Calculated properties

Al2NP(11-20) surface [No. 156] (3.5 Å film) was studied in PET-OMat-S (machine-learned potential), where its surface energy equals 0.35 J/m2.

ZnCd2SeTe2(010) surface [No. 44] (4.3 Å film) was studied in SevenNet-0 (machine-learned potential), where its surface energy equals 0.15 J/m2.

Within DFT-PBEsol, the (010) surface of SnGeO4 [P21/c] (9.3 Å film) is found to have a surface energy of 1.16 J/m2.

Within DFT-PBE, Hf2CN(110) surface [No. 123] (9.1 Å film) (remark: doubtful: it includes the strain energy of another functional's geometry) is found to have a surface energy of 1.55 J/m2.

Within PET-OMat-S (machine-learned potential), the (001) surface of MoPt2 [Immm] (12.4 Å film) is found to have a surface energy of 2.11 J/m2.

Within DFT (LDA), GaP(0001) surface [No. 166] (12.9 Å film) (remark: doubtful: it includes the strain energy of another functional's geometry) is found to have a surface energy of 1.62 J/m2. Measurements on GaP (zinc-blende, F-43m) find a surface energy of 1.9 J/m² ((110) face).

Within DFT-PBEsol, FeMnCaAs2(100) surface [No. 119] (3.8 Å film) is found to have a surface energy of 1.20 J/m2.

InCuSeS(010) surface [No. 9] (8.0 Å film) was studied in DFT-r2SCAN, where its surface energy equals 0.45 J/m2.

Sn4Cu3Au(010) surface [No. 12] (4.3 Å film) was studied in DFT (LDA) (remark: doubtful: it includes the strain energy of another functional's geometry), where its surface energy equals 1.07 J/m2.

The (001) facet of halite (NaCl) (5.6 Å film) was studied in DFT-PBE (remark: doubtful: it includes the strain energy of another functional's geometry), where its surface energy equals 0.12 J/m2. When it is measured, the surface energy is 0.3 J/m² ((001) face, extrapolated to 0 K, cleavage or contact angle).

InNi2Sb(100) surface [No. 31] (5.8 Å film) was studied in DFT-r2SCAN (remark: doubtful: it includes the strain energy of another functional's geometry), where its surface energy equals 1.16 J/m2.

Within MACE-MPA-0 (machine-learned potential), CoVSi(110) surface [No. 216] (7.7 Å film) is found to have a surface energy of 2.06 J/m2.

Within r2SCAN+D4, the (11-20) surface of Ga3AsSb2 [P3m1] (4.3 Å film) (remark: doubtful: it includes the strain energy of another functional's geometry) is found to have a surface energy of 0.54 J/m2.

Within PW91, CrTi2N3(010) surface [No. 71] (6.3 Å film) (remark: doubtful: it includes the strain energy of another functional's geometry) is found to have a surface energy of 1.18 J/m2.

CoRuSi2(110) surface [No. 123] (6.1 Å film) was studied in RPBE (remark: doubtful: it includes the strain energy of another functional's geometry), where its surface energy equals 1.03 J/m2.

Within PET-OMat-S (machine-learned potential), the (11-20) surface of Si3C [R3m] (6.8 Å film) is found to have a surface energy of 0.92 J/m2.

Ga2NP(11-20) surface [No. 160] (3.6 Å film) was studied in DFT-PBEsol (remark: doubtful: it includes the strain energy of another functional's geometry), where its surface energy equals 0.54 J/m2.

Within DFT-PBEsol, CrB-type CaSi(001) surface (15.6 Å film) (remark: doubtful: it includes the strain energy of another functional's geometry) is found to have a surface energy of 0.89 J/m2.

Within optB88-vdW, NbS(11-20) surface [No. 187] (4.9 Å film) is found to have a surface energy of 1.18 J/m2.

Within rigid-ion Morse (force field), AlScO3(11-20) surface [No. 148] (5.1 Å film) is found to have a surface energy of 2.02 J/m2.

Within SevenNet-0 (machine-learned potential), the (110) surface of Mn2NiZn [P4/mmm] (8.2 Å film) is found to have a surface energy of 1.45 J/m2.

Within DFT (LDA), wurtzite BP(10-10) surface [No. 186] (8.3 Å film) (remark: doubtful: it includes the strain energy of another functional's geometry) is found to have a surface energy of 1.73 J/m2.

The (100) surface of FeMoAs2 [Pmn21] (10.0 Å film) was studied in PET-OMat-S (machine-learned potential), where its surface energy equals 1.34 J/m2.

Sc2AlN3(001) surface [No. 139] (19.6 Å film) was studied in DFT-r2SCAN, where its surface energy equals 1.07 J/m2.

Within PET-OMAD-S (machine-learned potential), WVGe2Si2(110) surface [No. 123] (9.1 Å film) is found to have a surface energy of 1.96 J/m2.

Within DFT-PBEsol, t-Te(0001) surface (11.9 Å film) is found to have a surface energy of 0.32 J/m2.

The (11-20) surface of PtSeTe [P3m1] (9.8 Å film) was studied in DFT-PBE (remark: doubtful: it includes the strain energy of another functional's geometry), where its surface energy equals 0.80 J/m2.

Within PBEsol+D3, CdSe2O5(001) surface [No. 15] (10.4 Å film) (remark: doubtful: it includes the strain energy of another functional's geometry) is found to have a surface energy of 0.43 J/m2.

CaCO(100) surface [No. 107] (9.0 Å film) was studied in DFT-PBEsol, where its surface energy equals 0.57 J/m2.

CuNbZrLi(010) surface [No. 25] (6.5 Å film) was studied in MACE-MPA-0 (machine-learned potential), where its surface energy equals 1.23 J/m2.

CSi4(010) surface [No. 12] (7.0 Å film) was studied in DFT-r2SCAN, where its surface energy equals 1.23 J/m2.

Within DFT-PBEsol, AuZnGe2(100) surface [No. 31] (8.0 Å film) (remark: doubtful: it includes the strain energy of another functional's geometry) is found to have a surface energy of 0.51 J/m2.